Crystal  Space group  System  Functional  Remark  Result
an isolated pair of neutral Al and S atoms  -  lowest electronic state found, spin-unrestricted  scalar-relativistic r2SCAN  -  net number of unpaired spins (1 Å apart) 1; net number of unpaired spins (1.1 Å apart) 1; net number of unpaired spins (1.2 Å apart) 1; net number of unpaired spins (1.3 Å apart) 1; net number of unpaired spins (1.4 Å apart) 1; net number of unpaired spins (1.5 Å apart) 1
ordered Mg₀.₅Hg₀.₅  No. 221  r2SCAN structure  r²SCAN  -  ballistic conductance per area (across the (001) plane) 0.875 ×10¹⁵ S/m²; ballistic conductance per area (across the (110) plane) 0.938 ×10¹⁵ S/m²; ballistic conductance per area (across the (111) plane) 0.981 ×10¹⁵ S/m²
subsurface interstitial F under the Si-terminated TaSi2(10-12) surface  -  1.0 F atoms/nm², most stable site up to 2.15 Å deep  rev-vdW-DF2  a host atom moved far off its site  largest displacement of a host atom 1.20 Å; strain energy of the host lattice 1.69 eV
NiCl₂ bulk  R-3m  etch reaction NiCl2(s) + 2 PMe3(g) → NiCl2(PMe3)2(g)  RPBE//r2SCAN+rVV10  only r2SCAN+rVV10 has a lab check's verdict; another spin state is close in energy  overall reaction energy per atom removed -1.53 eV
amorphous SiO₂ surface with 4.1 OH groups per nm²  -  band of the bend of OH bonded to Si (the highest in wavenumber of 4 such; one mode per cell) at the reacting site before the step O-H* + Hf(NEtMe)4 → O-Hf(NEtMe)3* + HNEtMe, 1.5 nm² cell  PBEsol  not checked against measurements; one small patch, and a learned potential made the glass; rough, from few k-points  infrared intensity (per cell, summed over both in-plane directions) 200 km/mol
amorphous In-Ga-Zn oxide (In:Ga:Zn = 4:1:1)  -  In atom (bonded to 6 O at 2.07 to 2.33 Å), defect-free, quenched sample 3  r²SCAN  such values missed their lab check, which had only other elements; a learned potential made the glass  quadrupole coupling C_Q of ¹¹⁵In 204 MHz; field-gradient asymmetry η 0.78
HBr-modified α-Al₂O₃(0001) (7.3 molecules/nm² adsorbed on the bare surface)  -  1.37 nm² cell  r2SCAN+rVV10  a rebuilt layer, which a real surface needn't reach  mean Bader charge before the modification (surface Al bonded to 1 Br of the added atoms) 2.55 e; mean Bader charge after the modification (surface Al bonded to 1 Br of the added atoms) 2.54 e; mean length of the intact back bonds to O before the modification (surface Al bonded to 1 Br of the added atoms) 1.687 Å; mean length of the intact back bonds to O after the modification (surface Al bonded to 1 Br of the added atoms) 1.776 Å
one Cl atom replacing one O atom in amorphous In-Zn oxide (In:Zn atomic ratio 1:2)  -  -  DD-PBE0  a learned potential made the glass; not checked against measurements; the sites that gave a value needn't be typical  standard deviation over sites of the reaction energy of filling the O vacancy (from ½Cl2, charge 0 when empty and +1 when filled, Fermi level at the conduction band minimum) 0.45 eV; standard deviation over sites of the reaction energy of filling the O vacancy (from ½Cl2, charge +2 when empty and +1 when filled, Fermi level at the conduction band minimum) 0.63 eV